Computed values

crystal; space group; system; functional; remark; ¹⁷⁷Hf isotropic hyperfine parameter a_iso [MHz]; axial part (A∥ − A_iso)/2 of the ¹⁷⁷Hf hyperfine tensor [MHz]
monoclinic HfO2; P21/c; Sr on Hf's site next to interstitial Cu, charge +2, spin 1/2, about C1 symmetry, nucleus: Hf with 7 O at 2.03 to 2.26 Å, 3.12 Å from the atom with the most spin; r²SCAN on HSE06 geometries; the isotropic part lacks core polarization; -7.02; -0.34